Simulation summary

Task: estimate the HSE06 result for a Si dangling bond (backed by three Si, a centre of the Pb family) near the interface of SiO$_2$ on (111)-oriented Si (0.9 Å from interface 2 on the Si side) (remark: one site in one model; this method failed its lab check).
Answer: vertical level above valence band of Si (charge 0 to -1) 1.33 eV, relaxation energy after the vertical transition (charge 0 to -1) 0.39 eV, vertical level above valence band of Si (charge -1 to 0) 0.45 eV, relaxation energy after the vertical transition (charge -1 to 0) 0.50 eV and mass-weighted displacement ΔQ between the charge states (0/-1) 3.0 amu^½ Å